First-principles data

Crystal & Symmetry & System & Theory & Remark & Result \\
\hline
PdBa2Ge & R3m, rhombohedral & (11-20) surface plane, t_film = 9.0 Å & r2SCAN & - & surface energy σ 0.57 J m⁻² \\
GaCoMn2 & F-43m, cubic & vanadium at the Co position, 1 of 8 replaced & PBEsol & doubtful & maximum spin magnetic moment on a single atom 2.575 μ_B \\